With LDA, we obtain for Pb4SeTe3 (P4/mmm) a heat of formation of -0.38 eV atom⁻¹.
With PET-OMAD-S (machine-learned potential), we obtain for Al2SnTe (I-42d) a bulk modulus of 44 GPa.
With AM05, we obtain for Ge3Si (P-4m2) (uniaxial [001] strain of -1.5%) a theoretical band gap of 0.27 eV.
Calculations on ZnCd3STe3 (R3m) with TM yield a mean atomic volume of 30.3 Å^3/atom.